Computed values

α-cristobalite SiO2(101) with 4.9 single silanols per nm², gain peak (mostly the O-H stretch of hydrogen-bonded OH bonded to Si) in the infrared difference spectrum (after less before, reacting groups only, field normal to the surface, 20 cm-1 line width) of the step O-MoOCl3* + H2O → O-MoOCl2(OH)* + HCl (earlier: MoOCl4 binds at O-H and loses Cl as HCl), 1.6 nm² cell by r2SCAN+rVV10 (remark: such values missed their lab check in r2SCAN+rVV10; the product may have lower forms) → harmonic frequency 3509 cm⁻¹
bare CoSi2(111), ending in a Si-Co-Si trilayer, ordered monolayer of the amine C8H19N (R-NH2 → RNH2*, R = octyl), 2-molecule cell, 5.47 molecules/nm² by rev-vdW-DF2 (remark: not every molecule is bonded to the surface) → total number of gauche linkages in the tails 0 per cell, average number of bonds to the surface 0.5 per molecule, N–Si adsorption bond length (N of the molecule, Si of the surface) 1.97 Å
dissociation of adsorbed MoP(PF₃)₂ into adsorbed Mo(PF₃)₂ and P on Mo/N-terminated β-Mo₂N(001) by r2SCAN+rVV10//rev-vdW-DF2 (remark: the same calculation in rev-vdW-DF2 missed its lab check; the saddle has no imaginary mode on a rigid slab) → ETS − EIS, with the adsorbed reactant as initial state 0.03 eV
wurtzite ZnO(101̄0) with a hydroxylated surface: terminal OH 3.0 nm⁻², bridging OH 3.0 nm⁻², H₂O 3.0 nm⁻², reaction O-H* + SiH(NMe2)3 → O-SiH(NMe2)2* + HNMe2 (first ligand exchange), periodic surface cell, 1.34 nm² by rev-vdW-DF2//r2SCAN+rVV10 (remark: not checked against measurements) → precursor-state adsorption energy before reaction (negative = bound) -0.69 eV, reaction energy after desorption of the gaseous product, relative to the separated reactants -0.28 eV, reaction energy ΔE, separated reactants → separated products, at the most favorable site found -0.96 eV
monoclinic hafnium oxide, Ba atom occupying a Hf lattice site next to an O-site vacancy (Ba_Hf–V_O), charge -3, spin 1/2, on the O site with 3 Hf at a mean 2.08 Å, about C1 symmetry, nucleus: Hf with 6 O at 2.02 to 2.32 Å, 3.25 Å from the atom with the most spin by r2SCAN on HSE06 geometries (remark: hardly checked against measurements for such a metal; the orbital term is left out, and may be large; the isotropic part lacks core polarization) → ¹⁷⁷Hf isotropic hyperfine parameter a_iso 17.5 MHz, ¹⁷⁷Hf anisotropic hyperfine parameter b (A∥ = a + 2b) 4.47 MHz
osmium monosilicide [Pm3̄m], isolated [100] nanowire with a diameter of 0.57 nm, made, 6 atoms per unit cell, composition Os₃Si₃ by PBEsol + non-self-consistent spin-orbit coupling on rescaled r2SCAN geometries (remark: functionals differ widely on its moments; its moments gain little, and may vanish with more k-points; run without spin, though it may be magnetic) → N(EF) 0.680 states/(eV atom)
product complex of the gas-phase reaction CoCp2 + Si(NH2)4 → Co(NH2)Cp + Si(NH2)3(cyclo[CHCHCHCHCH]), doublet; second reactant: a molecular model of an amino group; surface modeled: silicon nitride by PW6B95-D3(BJ)//ωB97X-D3(BJ) (remark: not checked against measurements) → H_rel (298 K, separated reactants as zero) 98.5 kJ mol⁻¹
arsenic triselenide [C2/m], interstitial Au (Auᵢ), Δμi = 0 for all elements, relative to the elemental phases by HSE06 (remark: a lower state may be missing; not checked against measurements) → formation energy for EF in the middle of the band gap 0.94 eV, ground-state defect charge for EF − EV = Eg/2 1 e, E_form at the VBM (q = +3) 0.24 eV, E_form at the VBM (q = +1) 0.43 eV, E_form at the VBM (q = -1) 1.79 eV
orthorhombic Pca2_1 Hf₀.₅Zr₀.₅O₂ with La and Ti on 12.5% and 6.25% of the cation sites and compensating V_O on 3.12% of the O sites, zero stress, single Hf₁₃Zr₁₃La₄Ti₂O₆₂ SQS, single domain, axis 1 ∥ long axis, axis 3 ∥ P (fluorite reference) by r2SCAN+rVV10 (remark: not checked against measurements) → C11 280 GPa, C22 349 GPa, C33 339 GPa, C23 125 GPa, C13 87 GPa, C12 127 GPa
monoclinic zirconia, La atom occupying a Zr lattice site next to an O-site vacancy (La_Zr–V_O), charge +1, on the O site with 3 Zr at 2.05 to 2.16 Å, atom: O with 2 Zr at 2.00 to 2.11 Å and 1 La at 2.23 Å, 2.2 Å from the defect by r2SCAN ΔSCF (remark: such values missed their lab check) → O 1s XPS chemical shift vs. the equivalent site in the defect-free crystal -0.15 eV, O 1s core-level binding energy shift relative to the average over O sites in the perfect crystal -0.38 eV, initial-state contribution to the O 1s core-level shift relative to the same site in the perfect crystal -0.18 eV, screening contribution to the O 1s binding-energy shift with respect to the corresponding site in the pristine crystal 0.03 eV
vanadium disilicide [P6₂22], diffusion of interstitial Br, stable site: Br in place of Si, Si pushed out, fastest path inside the (001) plane, 1 bar partial pressure of both HBr and H₂, dilute, no compound forming by r2SCAN + harmonic transition-state theory (remark: not checked against measurements; the lowest interstitial has a host atom off its site, which may take a high barrier to reach; in the undisturbed crystal it would dissolve less, bind to vacancies much more strongly and perhaps move faster; the small cell strains the saddle, raising its energy) → log₁₀[Φ/(atoms m⁻¹ s⁻¹)] at 100 °C -123.0, log₁₀[Φ/(atoms m⁻¹ s⁻¹)] at 400 °C -60.9, log₁₀[Φ/(atoms m⁻¹ s⁻¹)] at 800 °C -32.1
a-In–Ga–Zn–O with cation ratio In:Ga:Zn = 1:3:2, Zn atom (bonded to 5 O; 3.30 Å from the defect) at an O vacancy holding one H (charge -1; as H on metal; the missing O was bonded to 2 Ga and 1 Zn; nearest metals Ga at 1.6 Å, Zn at 1.7 Å, Ga at 1.9 Å, Ga at 2.9 Å and Zn at 3.4 Å) by r2SCAN (remark: such values missed their lab check; a learned potential made the glass; it may ionize in a larger cell; metals trap two of the electrons, and in HSE06 such forms are almost never as stable as charge +1) → ⁶⁷Zn quadrupole coupling C_Q (eQV_zz/h) 23.3 MHz, EFG asymmetry parameter η 0.30
amorphous ternary oxide containing gallium and zinc in a mole ratio of 1 to 1, O atom (neighbours Ga at 1.86 Å (which has 4 O), Ga at 1.89 Å (4 O), Zn at 1.97 Å (4 O)), melt-quench model no. 8, without defects, 1 eV smearing, energy calibration from the experimental ZnO peak position by r2SCAN with half a core hole (remark: not checked against measurements; a learned potential made the glass) → absolute height of the 1st of 2 peaks in the oxygen K-edge absorption spectrum 1.44 Mb, σ_abs at O K-edge peak 2 of 2 0.46 Mb
Co_W–H_ad complex in free-standing monolayer 2H-WSe₂ by HSE06 (remark: such sites, shapes and spins missed their lab check) → μ_spin, net, at charge +1 1 μ_B, nearest-neighbour Co–Se distance in charge state +1 2.32 Å, Co Bader charge, charge state +1 0.51 e, nearest-neighbour H–Se distance in charge state +1 1.48 Å, H height above the top atomic layer in charge state +1 1.20 Å, H Bader charge, charge state +1 -0.08 e
MgZn7Se8 [F-43m], Be on Mg's site, an ordered alloy by HSE06 → nearest-neighbour Be–Se distance, charge state 0 2.27 Å, off-centre displacement of the Be atom at charge 0 0.01 Å
monoclinic gallium oxide, N atom occupying an O lattice site next to an O-site vacancy (N_O–V_O), 3-fold Ga-coordinated O site (mean distance 1.91 Å) and 4-fold Ga-coordinated O site (mean distance 2.01 Å), total magnetic moment 0 μB for q = +1 and 1 μB for q = 0, metastable configuration for q = +1 by DD-r2SCAN (remark: one charge is never the lowest (negative U); one vibration describes it poorly; from an extrapolated curve; such barriers missed their lab check, and real ones can be far lower) → classical electron trapping barrier from configuration-coordinate potential energy curves, defect charge +1 before capture 0.18 eV, electron capture barrier from Marcus theory (initial charge state +1) 0.08 eV
third transition state in the aqueous cleavage of the Si-O bond of SiF3-OZr(OH)3 (a cluster model of a silicate of Zr) by OH⁻, 3 further explicit waters, etchant at 1 mol/L, associative path; at this point: Si-O forms and H transfer by B3LYP-D4/C-PCM → Si–O(leaving group) distance 1.747 Å, imaginary-mode frequency νi (magnitude) 76 cm⁻¹, bond-forming Si–O distance 3.102 Å, angle between the forming bond and the leaving-group bond 80 °
one Sr atom on free-standing monolayer GaS with one S vacancy in the upper face by RPBE on r2SCAN+rVV10 geometries (remark: the same calculation in r2SCAN+rVV10 missed its lab check) → Eb at the lowest-energy site, relative to the free atom (positive = bound) 2.04 eV, penetration transition-state energy vs. free atom 0.00 eV, energy relative to an adatom on the pristine sheet at its deepest site -1.19 eV, ETS for penetration vs. adatom on the pristine sheet 0.85 eV
molybdenum disilicide [I4/mmm], interstitial Mo (Moᵢ) by RPBE (remark: not checked against measurements; its lowest form is Mo on Si's site plus Si interstitial; may not be converged with the cell's size) → effective energy of formation of the defect at 300 °C, stoichiometric crystal 8.25 eV, pairing energy for Mo on Si's site and Si interstitial (energy cost of separating the pair) 1.48 eV
prereaction complex for gas-phase formation of Ti(NH₂)₂I₂ and HI from Ti(NH₂)I₃ and NH₃ by protonolysis, total electron spin 0 by PW6B95-D3(BJ)//ωB97X-D3(BJ) (remark: not checked against measurements) → H_rel (298 K, separated reactants as zero) -67.2 kJ mol⁻¹
clean β-Si₃N₄(0001) surface, Hf atom (bonded to 4 N, and to 3 N of the surface) of intact adsorbed Hf(NEtMe)4, adsorption density 0.67 nm⁻² by r2SCAN ΔSCF on r2SCAN+rVV10 geometries (remark: not checked against measurements; the surface is metastable, as it has a lower form; partly dissociated, with a bond stretched by over 18%; less sure, as electrons probably drifted into a level that the hole pulls down; less sure for a transition metal in a compound) → Hf 4f7/2 XPS chemical shift vs. Hf bonded to 4 N in TEMAHf vapor 1.99 eV, hafnium 4f7/2 core-level shift, final-state component, relative to Hf bonded to 4 N in gaseous TEMAH -1.23 eV
TiO₂(101) (anatase, clean surface), F atom (bonded to B, and to Ti of the surface) of intact adsorbed BF3, adsorption density 0.86 nm⁻² by r2SCAN ΔSCF on r2SCAN+rVV10 geometries (remark: its lab check passed, but had no case like this) → EB(F 1s) (adsorbate-free surface E_vac = 0, calibrated to one experimental line) 690.99 eV
zinc-blende cadmium telluride [F4̄3m], Te-site vacancy (V_Te), overall spin moment 1 μB when the defect charge is +1, 0 μB when it is 0 by r2SCAN (remark: one charge is never the lowest (negative U); such values missed their lab check) → ΔE_rel at q = 0, initial geometry q = +1 1.16 eV
SiHCl₂/C54-TiSi₂(111) (Si termination, C₆H₆ precoverage 1.7 nm⁻²), cell cross-section 1.82 nm^2 by r2SCAN+rVV10//rev-vdW-DF2 (remark: the same calculation in rev-vdW-DF2 missed its lab check on clean surfaces; the clean surface's cell may differ in width) → change in E_ads with respect to the pristine surface (positive = less strongly bound) -0.22 eV